DFT results

Calculations on ordered Mg0.5Zn0.5S0.75Se0.25 (No. 156) with DFT-r2SCAN yield a formation energy of -1.28 eV per atom.
With SevenNet-l3i5+D3(BJ) (machine-learned potential), we obtain for sinoite (Si2N2O) (+3% (001) biaxial strain, out-of-plane dimension fixed) an energy relative to the unstrained cell of 23.05 meV/atom and a mean in-plane stress, positive in tension of 10.47 GPa.
Calculations on InGaAl4N6 (No. 8) (-1.5% axial strain in the [100] direction) with DFT-PBEsol yield a longest distance from Al to its first shell of neighbours of 1.956 Å and a mean transverse strain of 0.396 %.
Calculations on ordered Ge0.5Si0.5C (No. 115) (-2.25% (001) biaxial strain, out-of-plane dimension fixed) with DFT (LDA) yield a hole mass (harmonic mean over directions) of 0.434 m_e, an energy relative to the unstrained cell of 18.66 meV/atom and a mean in-plane stress, positive in tension of -12.45 GPa.
With DFT-PBEsol, we obtain for CaPbTi2O6 (No. 99) (+1.2% axial strain in the [110] direction) a volume of 12.0 Å³ per atom.
With DFT-r2SCAN, we obtain for CSi2 (No. 164) a volume of 15.3 Å³ per atom.
With DFT-PBEsol, we obtain for Zr2NbCN2 (No. 164) a density of states within about 0.2 eV of the Fermi level of 0.329 states/eV per atom.
Calculations on ordered W0.5Mo0.5B2 (No. 166) with DFT (LDA) (remark: doubtful: it includes the strain energy of another functional's geometry) yield a formation energy of -0.44 eV per atom.
Calculations on La3Al3N2O6 (Cm) with DFT-PBE yield a calculated band gap of 2.52 eV.
With DFT-PBE, we obtain for NiAuSn8 (C222) (+3% biaxial strain in the (001) plane, other dimensions held) a density of states within about 0.2 eV of the Fermi level of 0.487 states/eV per atom and a mean in-plane stress, positive in tension of 2.920 GPa.
Calculations on VNBr (No. 65) (under 6 GPa pressure) with DFT-PBE yield a density of states within about 0.2 eV of the Fermi level of 0.417 states/eV per atom, a spin polarisation near the Fermi level of 57.64 % and a largest spin moment on one atom of 0.729 μB.
Calculations on InAlTe3 (No. 194) with DFT-PBE yield a volume of 32.3 Å³ per atom.
With DFT-PBEsol, we obtain for In2O3 (No. 12) a calculated band gap of 0.68 eV. Experiment gives In2O3 (bixbyite) a band gap of 2.9 eV (direct, dipole-forbidden).
Calculations on HfMoN2 (No. 187) with DFT-PBE yield a formation energy of -0.90 eV per atom.
Calculations on NbWAl6 (Cmmm) with WC+SOC yield a calculated band gap of 0.00 eV.
Calculations on LuNbP2I2 (No. 6) with PBE+D3(BJ) yield a calculated smallest direct gap of 1.162 eV.